Computed values

Calculations on As substituting for S (site 2 of 2) in rhombohedral CdHg3S2Te2 (space group R3m) (x_As = 25%) with MS1 yield a calculated E_LUMO − E_HOMO of 0.000 eV.
With HSE06, we obtain for Cr substituting for Zr in zircon (ZrSiO4) (on 1 of 6 sublattice sites) a calculated E_LUMO − E_HOMO of 1.541 eV, a total magnetization of the cell of 2 μ_B and a largest single-site spin moment (m_max) of 2.195 μ_B.
With SCAN+rVV10, we obtain for rhombohedral Ti3InN (space group R-3m) a calculated E_LUMO − E_HOMO of 0.000 eV.
Calculations on a neutral Se vacancy (next to 1 In and 2 Sb) in a sheet of InSbSe3 (20-atom cell) with HSEsol yield a calculated E_LUMO − E_HOMO of 0.390 eV.
With PBEsol, we obtain for B substituting for Zn in tetragonal ordered Hg0.5Zn0.5Se (space group P-4m2) (on 1 of 8 sublattice sites) a calculated E_LUMO − E_HOMO of 0.000 eV.
Calculations on Sb substituting for Te (next to 4 Hg) in Hg2ZnTe3 (space group I-4m2) (1 in 15) with N12 yield a calculated E_LUMO − E_HOMO of 0.000 eV.
With PBEsol, we obtain for Si substituting for Al (site 1 of 3) in trigonal InAl3B2P6 (space group P3m1) (on 1 of 9 sublattice sites) a calculated E_LUMO − E_HOMO of 0.000 eV.
Calculations on the neutral Li interstitial in orthorhombic In8PAs6Sb (space group Fmm2) (32 atoms per supercell) with r2SCAN+D3(BJ)-ATM yield a calculated E_LUMO − E_HOMO of 0.000 eV.
Calculations on Sn substituting for In (next to 3 P and 1 Sb) in In3GaP2Sb2 (space group P3m1) (8.33% Sn) with HSE06 yield a calculated E_LUMO − E_HOMO of 0.000 eV.
Calculations on monoclinic In3P2As (space group Pm) with PBEsol yield a calculated E_LUMO − E_HOMO of 0.199 eV.
With vdW-DF3-opt2, we obtain for Si substituting for As (site 4 of 5) in monoclinic ordered In0.2Ga0.8As (space group Cm) (on 1 of 15 sublattice sites) a calculated E_LUMO − E_HOMO of 0.000 eV.
With HSE06, we obtain for neutral antisite Al on the Sb sublattice in trigonal InAlAsSb (space group P3m1) (36 atoms per supercell) a calculated E_LUMO − E_HOMO of 0.000 eV.
With r2SCAN+D4+SOC, we obtain for Al substituting for In (site 1 of 4) in triclinic In4GaP2Sb3 (space group P1) (on 1 of 16 sublattice sites) a calculated E_LUMO − E_HOMO of 0.037 eV.
With HSE06, we obtain for a neutral vacant vanadium site in orthorhombic Ca2VO3 (space group Immm) (36 atoms per supercell) a calculated E_LUMO − E_HOMO of 0.050 eV, a total magnetization of the cell of 1 μ_B and a largest single-site spin moment (m_max) of 2.403 μ_B.
Calculations on Sn substituting for Zr in trigonal HfZr2Se6 (space group P-31m) (on 1 of 6 sublattice sites) with r2SCAN+D3(BJ) yield a calculated E_LUMO − E_HOMO of 0.119 eV.
With r2SCAN+SOC, we obtain for tetragonal Bi2O2Te (space group I4/mmm) a calculated E_LUMO − E_HOMO of 0.000 eV.